Calculated properties

formula; space group; case; functional; remark; result
orthorhombic Ti2Ag5Au; Cmmm; -; DFT (PBEsol); -; "polycrystalline Poisson's ratio ν (Hill average) 0.345; aggregate compressional wave velocity V_P 4.401 km/s; speed of sound (shear waves, polycrystal) 2.139 km/s; Debye temperature from elastic wave velocities 281.5 K"
MgZnCdHgSe4; I-4; -; GW (G0W0@r2SCAN); -; calculated bandgap energy 1.8 eV
orthorhombic YInTe2; Amm2; -; HSE06 hybrid DFT; -; "calculated minimum direct energy gap 0.512 eV; directional harmonic mean hole mass ⟨1/m_h*⟩⁻¹ 0.117 m0"
trigonal CMo2; P-3m1; -0.75% biaxial strain parallel to (10-10); r2SCAN meta-GGA; -; lowest q = 0 optical phonon frequency ν_opt (minus sign if imaginary) 195.7 cm^-1
Pt2PdSi; Fmmm; -; r2SCAN meta-GGA; -; "theoretical density 15.01 g/cm³; mean NN distance 2.489 Å; unit-cell parameter a 7.669 Å; unit cell dimension b 7.676 Å; c-axis length 7.887 Å; ⟨d_NN⟩ (Si site, 12-fold coordination) 2.755 Å"
orthorhombic AuP; Imma; -; DFT (PBEsol); -; lowest q = 0 optical phonon frequency ν_opt (minus sign if imaginary) 48.18 cm^-1
monoclinic VAu; P21/m; -; HSE12+SOC; -; volume 15 Å³ per atom
cubic Ir2ZnGa; Fm-3m; -; HSE06 hybrid DFT; -; volume 14 Å³ per atom
trigonal B3PAsSb; P3m1; at 8 gigapascals; N12; without LO-TO splitting; highest Γ-point phonon frequency 827 cm^-1
tetragonal CaGeP2; I-42d; -; DFT (PBEsol); -; ΔH_f -0.5 eV/atom
ZrCuAg2; I4/mmm; -; DFT (PBEsol); -; "elastic modulus C13 121.9 GPa; elastic modulus C33 154.9 GPa; elastic modulus C44 58.73 GPa; isotropically averaged Drude plasma energy 4.252 eV; free-carrier plasma energy in the ab plane 4.707 eV; c-axis Drude plasma frequency 3.150 eV"
delafossite ScCuO2; R-3m; -; r2SCAN meta-GGA; -; ε_s 13